ScHfTi2Sb2 (I4mm), (100) face, film thickness 3.9 Å / HSE / work function: 3.65 eV
Y4CN (Imma), (110) surface, 10.0 Å film / r2SCAN+rVV10+SOC / work function: 2.72 eV
Y2Ge3 (Immm), (001) surface, 8.3 Å film / BEEF-vdW / work function: 2.64 eV
Nb5Pd4As4, (110) thin film, ~7 Å thick, outermost Pd replaced by Pt / r²SCAN / work function: 4.51 eV
UCoP2 (P4/nmm), (100) face, film thickness 7.3 Å / GGA-PBEsol / work function: 4.03 eV
Ba2SrTaO6 (C2/m), (010) face, film thickness 6.0 Å / GGA-PBEsol / work function: 4.60 eV
RhPd8 (I4/mmm), (110) surface, 5.8 Å film / HSE / work function: 5.08 eV
HfTaNiSi2 (C2/m), (010) face, film thickness 3.8 Å / GGA-PBEsol / work function: 4.50 eV
L12 Ni3Ge (Pm-3m), (311) surface, 6.4 Å film / GGA-PBEsol / work function: 4.76 eV
WAl, (001) thin film, approx. thickness: 12 Å, orientation: {100} (parent cubic basis), substitution: Pt for outermost Al / mTASK / work function: 4.69 eV
Y3CuGa2Al3 (P-62m), (10-10) face, film thickness 12.0 Å / vdW-DF2 / work function: 3.60 eV
Pt2Zn4AlSi (P-6m2), (11-20) face, film thickness 8.4 Å / BLYP / work function: 4.01 eV
CaNi2 (P63/mmc), (10-10) face, film thickness 13.0 Å / GGA-PBEsol / work function: 2.88 eV
Ti2TaNbN4 (I4/mmm), (100) face, film thickness 8.6 Å / GGA-PBEsol / work function: 2.98 eV
P, Te substituting for P in a sheet, 1 in 48 / PBEsol+D3(BJ) (remark: doubtful) / work function: 4.42 eV
Ti2VO4 (Fdd2), (100) surface, 4.7 Å film / r²SCAN (remark: doubtful) / work function: 3.44 eV
AuGa (P63/mmc), (11-20) face, film thickness 9.6 Å / GGA-PBEsol / work function: 4.49 eV
CaCuPtGe2 (I-4m2), (100) face, film thickness 4.2 Å / r²SCAN / work function: 3.84 eV
HfTiNi2 (P21/m), (010) face, film thickness 9.9 Å / r²SCAN / work function: 4.13 eV
Ag7Zn2Ga2 (Imm2), (010) face, film thickness 17.6 Å / r2SCAN+SOC / work function: 4.29 eV
Ca4PbTe5 (I4/mmm), (100) face, film thickness 6.7 Å / DFT-LDA / work function: 4.02 eV
CoCu5Sn6 (R-3), (11-20) face, film thickness 3.5 Å / HSE (remark: doubtful) / work function: 4.32 eV
Ti6SnSb2 (P-62m), (10-10) surface, 18.6 Å film / DFT-LDA / work function: 3.97 eV
Ta3Al2 (P4/mbm), (101) face, film thickness 10.8 Å / vdW-DF3-opt2 / work function: 4.12 eV
V3Ga2, (100) thin film, ~10 Å thick, outermost Ga replaced by In / GGA-PBEsol / work function: 4.37 eV
Fe2Co2Ni (I4mm), (100) surface, 3.7 Å film / GGA-PBEsol / work function: 4.39 eV
Mg4IrPtAl2 (P-6m2), (11-20) face, film thickness 6.5 Å / SG4 / work function: 4.00 eV
ZnAl3 (P4/mmm), (110) surface, 6.0 Å film / HSE / work function: 4.55 eV
niobium diphosphide (C2/m), (010) face, film thickness 9.7 Å / HSE (remark: doubtful) / work function: 4.57 eV
ZrTiMoPd (F-43m), (110) face, film thickness 4.5 Å / r²SCAN / work function: 4.00 eV
SbSeCl, S substituting for Cl in a sheet, 1 in 12 / GGA-PBEsol (remark: doubtful) / work function: 5.66 eV
Mg4IrRh3 (R-3m), (10-10) face, film thickness 5.0 Å / optB88-vdW / work function: 3.89 eV